Calculated properties

Within PET-OMAD-S (machine-learned potential), a neutral vacancy on the molybdenum sublattice (VMo) (site 3 of 3) in TiMo₃CN₃ in P3m1 (32 atoms per supercell, pure elements as reference) is found to have a ΔE_f of 2.39 eV.
Neutral antisite aluminum on the indium sublattice (AlIn) (site 1 of 3) in In₃Al₃P₂Sb₄ in P3m1 (36 atoms per supercell, pure elements as reference) was studied in DFT (LDA) (remark: doubtful: it includes the strain energy of another functional's geometry), where its ΔE_f equals -0.09 eV.
A neutral antimony self-interstitial (Sbᵢ) in GaSb in P3m1 (supercell size: 36 atoms, chemical potential limit: Ga-rich) was studied in SCAN (remark: doubtful: it includes the strain energy of another functional's geometry), where its ΔE_f equals 2.73 eV.
Within SevenNet-l3i5 (machine-learned potential), a neutral vacancy on the oxygen sublattice (VO) in scheelite-type HfGeO₄ (24 atoms per supercell, pure elements as reference) is found to have a ΔE_f of 3.92 eV.
A neutral vacancy on the gallium sublattice (VGa) in theta-CuGa₂ in P4/mmm (supercell size: 24 atoms, chemical potential limit: Ga-rich) was studied in DFT (r2SCAN) (remark: doubtful: it includes the strain energy of another functional's geometry), where its ΔE_f equals 1.12 eV.
Within MACE-MPA-0 (machine-learned potential), a neutral S-on-Se antisite in Cd2Zn2S3Se in P3m1 (32-atom cell, from the pure elements) is found to have a ΔE_f of -0.19 eV.
Within TPSS, neutral lithium at an interstitial site (Liᵢ) in ordered Zr₀.₂₅Ti₀.₇₅O₂ in P1 (24 atoms per supercell, pure elements as reference) (remark: doubtful: it includes the strain energy of another functional's geometry) is found to have a ΔE_f of -0.43 eV.
Within DFT (LDA), a neutral vacancy on the germanium sublattice (VGe) (site 7 of 7) in Ge₇C in P3m1 (supercell size: 32 atoms, chemical potential limit: C-rich) (remark: doubtful: it includes the strain energy of another functional's geometry) is found to have a ΔE_f of 2.14 eV.
A neutral As-on-Sb antisite in Ga4PAs2Sb in Pmm2 (32-atom cell, from the pure elements) was studied in DFT (PBE) (remark: doubtful: it includes the strain energy of another functional's geometry), where its ΔE_f equals -0.75 eV.
Within rVV10, neutral hydrogen at an interstitial site (Hᵢ) in 4H-SnSe₂ in P6₃mc ((0001) biaxial strain ε = -3%, 24-atom cell, Se-rich limit) (remark: doubtful: it includes the strain energy of another functional's geometry) is found to have a ΔE_f of 0.61 eV.
A neutral platinum self-interstitial (Ptᵢ) in Pt in R3̄m (referenced to the elemental phases, 27 atoms per supercell, biaxial ε_∥ = +2.4% in (111)) was studied in PET-OMat-S (machine-learned potential), where its ΔE_f equals 6.00 eV.
Within MACE-MPA-0 (machine-learned potential), a neutral vacancy on the selenium sublattice (VSe) in Cd₂HgS₂Se in P3m1 (+1.6% biaxial epitaxial strain on (0001) (ordered-phase indexing), 24-atom simulation cell, elemental phases as reference) is found to have a ΔE_f of 1.43 eV.
Within DFT (PBE), a neutral tantalum self-interstitial (Taᵢ) in TaAsO₅ in P4/nmm (28 atoms per supercell, pure elements as reference) (remark: doubtful) is found to have a ΔE_f of -0.44 eV.
Within SevenNet-l3i5 (machine-learned potential), a neutral vacancy on the indium sublattice (VIn) (6-fold site) in orthorhombic Ba₂In₂O₅ (36 atoms per supercell, pure elements as reference) is found to have a ΔE_f of 6.40 eV.
A neutral vacancy on the iron sublattice (VFe) (next to 8 Fe and 4 Pt) in Fe₆PtAu in P4/mmm (32 atoms per supercell, pure elements as reference) was studied in r2SCAN+rVV10 (remark: doubtful: it includes the strain energy of another functional's geometry), where its ΔE_f equals 1.28 eV.
Within DFT (PBEsol), a neutral vacancy on the boron sublattice (VB) (site 2 of 2) in AlBN₂ in P3m1 (-2% biaxial epitaxial strain on (0001) (ordered-phase indexing), 32-atom simulation cell, elemental phases as reference) is found to have a ΔE_f of 7.06 eV.
A neutral selenium self-interstitial (Seᵢ) in WSeS in C2/m (24 atoms per supercell, pure elements as reference) was studied in PBE+D3(BJ), where its ΔE_f equals 2.98 eV.
Neutral hydrogen at an interstitial site (Hᵢ) in ordered Sc₀.₇₅Al₀.₁₂₅In₀.₁₂₅N in P2/m (32 atoms per supercell, pure elements as reference) was studied in PET-OMat-S (machine-learned potential), where its ΔE_f equals 1.04 eV.
A neutral Sb vacancy (site 4 of 6) in Ga2AlSb3 in Pm (24-atom cell, from the pure elements) was studied in DFT (PBEsol), where its ΔE_f equals 2.66 eV.
Within DFT (PBEsol), a neutral Bi-on-Te antisite (6-fold site) in a sheet of GeBi2Te4 (under +1% of biaxial strain in its plane, 28-atom cell, from the pure elements) is found to have a ΔE_f of 1.31 eV.
Within SevenNet-0 (machine-learned potential), a neutral vacancy on the gallium sublattice (VGa) in ordered Ga₀.₅Al₀.₅P in R3m (28 atoms per supercell, pure elements as reference) is found to have a ΔE_f of 2.96 eV.
Within DFT (PBE), a neutral Tl interstitial in Tl3AsSe3 in R3m (28-atom cell, from the pure elements) is found to have a ΔE_f of 0.84 eV.
Within PET-OMat-S (machine-learned potential), a neutral Se-on-S antisite (next to 2 Pt and 1 Sn) in SnPtS3Se in Ima2 (24-atom cell, from the pure elements) is found to have a ΔE_f of 0.03 eV.
Within DFT (PBEsol), a neutral F interstitial in K2PtF6 in P-3 (27-atom cell, from the pure elements) is found to have a ΔE_f of 0.71 eV.